formula & space group & measured & functional & result \\
\hline
TiTa4B6 & Cmmm & - & r2SCAN meta-GGA & density 12.02 g/cm³; energy above competing phases 12 meV/atom; cohesive energy 7.63 eV/atom; states at Fermi level 0.18 per eV per atom \\
monoclinic CoSbTe & P2/m & CoSbTe (marcasite type, Pnnm): density 8.11 g/cm³ (298 K, X-ray density) & r2SCAN+rVV10 & density 8.24 g/cm³; energy above competing phases 41 meV/atom; cohesive energy 3.56 eV/atom; states at Fermi level 0.22 per eV per atom \\
Hf6CO & P-31c & - & r2SCAN meta-GGA & density 12.94 g/cm³; energy above competing phases 43 meV/atom; cohesive energy 7.13 eV/atom; states at Fermi level 0.23 per eV per atom \\
monoclinic CuCdAlTe$_3$ & Cm & - & r2SCAN meta-GGA & density 5.44 g/cm³; energy above competing phases 17 meV/atom; cohesive energy 3.02 eV/atom \\
orthorhombic Hf$_4$Zr$_4$N$_5$ & Pmm2 & - & r2SCAN meta-GGA & density 10.04 g/cm³; energy above competing phases 55 meV/atom; cohesive energy 7.05 eV/atom; states at Fermi level 0.41 per eV per atom \\
tetragonal MnNi$_6$Zn & P4/mmm & - & r2SCAN meta-GGA & density 8.87 g/cm³; energy above competing phases 14 meV/atom; cohesive energy 4.21 eV/atom; states at Fermi level 0.58 per eV per atom \\
cubic ScCoGa$_3$ & Pm-3m & - & r2SCAN meta-GGA & density 6.91 g/cm³; energy above competing phases 19 meV/atom; cohesive energy 3.93 eV/atom; states at Fermi level 0.37 per eV per atom \\
monoclinic CaV$_2$O$_6$ & C2/m & - & r2SCAN+rVV10 & density 3.27 g/cm³; energy above competing phases 8 meV/atom; cohesive energy 6.08 eV/atom \\
cubic HfB$_{12}$ & Fm-3m & - & r2SCAN meta-GGA & density 5.11 g/cm³; energy above competing phases 52 meV/atom; cohesive energy 6.40 eV/atom; states at Fermi level 0.10 per eV per atom \\
SrPtSb2 & Cmcm & - & r2SCAN+rVV10 & density 8.22 g/cm³; energy above competing phases 54 meV/atom; cohesive energy 4.25 eV/atom; states at Fermi level 0.30 per eV per atom \\
cubic Sc$_3$Te$_3$Se & I4$_1$32 & - & r2SCAN+rVV10 & density 5.38 g/cm³; energy above competing phases 37 meV/atom; cohesive energy 4.81 eV/atom; states at Fermi level 0.47 per eV per atom \\
orthorhombic Zr$_3$GaN & Cmcm & - & r2SCAN meta-GGA & density 6.92 g/cm³; energy above competing phases -61 meV/atom; cohesive energy 6.12 eV/atom; states at Fermi level 0.52 per eV per atom \\
trigonal KBaGa & P-3m1 & - & DFT (PBEsol) & density 2.89 g/cm³; energy above competing phases 15 meV/atom; states at Fermi level 0.75 per eV per atom \\
orthorhombic PbSn$_3$O$_8$ & Immm & - & r2SCAN meta-GGA & density 7.62 g/cm³; energy above competing phases 12 meV/atom; cohesive energy 4.57 eV/atom \\
CaBi2Te4 & R-3m & - & r2SCAN+rVV10 & density 6.67 g/cm³; energy above competing phases 23 meV/atom; cohesive energy 3.19 eV/atom \\
wurtz-stannite Ag$_2$CdGeS$_4$ & - & density 4.8334 g/cm³ (orthorhombic, Pmn2_1, X-ray density) & r2SCAN+rVV10 & density 4.86 g/cm³; energy above competing phases -9 meV/atom; cohesive energy 3.43 eV/atom \\